According to LDA, a (11-20) slab of ordered In0.25Al0.75As0.75Sb0.25 [P3m1] (4.2-Å-thick slab) has an electron affinity χ of 3.75 eV.

At the HSE12s+SOC level, a (010) slab of AuCl4K5 [C2/m] (8.9-Å-thick slab) shows an electron affinity χ of 1.39 eV.

According to PBEsol, the (11-20) surface of LaSnSbO6 [P312] (8.0 Å film) has an electron affinity χ of 4.66 eV.

At the LAK level, a (100) slab of PbSe5Sn4 [C2/m] (6.1-Å-thick slab) (remark: doubtful: the cells may differ in a second way, such as a distortion that only some of them made, so their differences needn't come from the stated change) shows an electron affinity χ of 3.93 eV.

According to HISS, a (010) slab of Hg2MgS3 [Imm2] (12.3-Å-thick slab) has an electron affinity χ of 4.56 eV.

At the PBEsol+D3 level, a (11-20) slab of cesium hexafluoroaurate [R-3m] (12.1-Å-thick slab) shows an electron affinity χ of 6.70 eV.

At the HISS level, a (010) slab of double perovskite CoLa2O6Pt (11.6-Å-thick slab) shows an electron affinity χ of 4.20 eV.

At the HSE06 level, a (001) slab of strontium selenate [I41/a] (9.1-Å-thick slab) shows an electron affinity χ of 2.65 eV.

At the r2SCAN+rVV10 level, a (010) slab of Mn2O6SbV [P21/c] (5.4-Å-thick slab) (remark: not the ground state) shows an electron affinity χ of 4.13 eV.

According to r2SCAN+rVV10, a 2D form of MgO2Sn [Pmm2] (thickness of 2 layers) (remark: doubtful) has an electron affinity χ of 2.10 eV.

According to HISS, a (110) slab of iron tetraphosphide [C2221] (8.9-Å-thick slab) has an electron affinity χ of 4.01 eV.

According to PBEsol, the (010) surface of Cd4ZnS4Se [Imm2] (6.1 Å film) has an electron affinity χ of 4.12 eV.

According to HISS, a (100) slab of Cl2Rb [I4/mmm] (9.0-Å-thick slab) has an electron affinity χ of 3.00 eV.

At the r2SCAN level, the (10-10) surface of K2AgNiBr6 [R-3] (6.3 Å film) shows an electron affinity χ of 6.07 eV.

At the rVV10 level, a sheet of InGaTe2 [P-3m1] (3 layers) (remark: doubtful) shows an electron affinity χ of 4.62 eV.

At the r2SCAN level, a (001) slab of CaGeMg [P4/nmm] (14.6-Å-thick slab) shows an electron affinity χ of 1.74 eV.

According to r2SCAN, the (100) surface of In4AlSb5 [I-4m2] (6.9 Å film) has an electron affinity χ of 4.47 eV.

According to TASK, a (110) slab of Al2BiSb [I-42d] (13.3-Å-thick slab) has an electron affinity χ of 3.58 eV.

According to optB88-vdW, a (10-10) slab of PbPo2Sn [R-3m] (8.0-Å-thick slab) has an electron affinity χ of 4.01 eV.

At the HSE06 level, the (010) surface of Sn3GeSi2 [Cm] (4.2 Å film, hydrogen-capped) shows an electron affinity χ of 2.84 eV.

At the HSE06+D3 level, a 2D form of PtS2Se2Sn [C2/m] (1L) (remark: doubtful) shows an electron affinity χ of 4.45 eV.

According to LDA, a (11-20) slab of BiCsGaH [P3m1] (6.8-Å-thick slab) has an electron affinity χ of 2.85 eV.

According to PBEsol, the (001) surface of Na5InO4 [Pmmn] (10.9 Å film) has an electron affinity χ of 3.18 eV.

At the PBEsol level, the K_Li defect in a sheet of I6Li2Pd (substituted fraction x = 1/8) shows an electron affinity χ of 5.30 eV.

At the LDA level, a 2D form of Hf2Se6Zr [C2/m] (1L) shows an electron affinity χ of 5.32 eV.

According to PBEsol, a sheet of VNICl3 has an electron affinity χ of 5.44 eV.

At the optB86b-vdW level, a sheet of WMoSSe3 [P2/m] (2 layers) shows an electron affinity χ of 4.25 eV.

According to HSEsol, a slab model of the (10-10) surface of cesium bromide (roughly 13 angstroms thick) has an electron affinity χ of 0.67 eV.

At the HSE06 level, the (001) surface of Rb2CdO2 [Pbcn] (9.4 Å film) shows an electron affinity χ of 1.57 eV.

According to HISS, the (11-20) surface of HgZn2S2Se [R3m] (7.9 Å film) has an electron affinity χ of 3.81 eV.

According to HSE06, a (100) slab of CuO3Y [Pnma] (6.2-Å-thick slab) has an electron affinity χ of 5.10 eV.

According to PBEsol, a (010) slab of F6SrZn2 [C2/m] (8.0-Å-thick slab) has an electron affinity χ of 2.93 eV.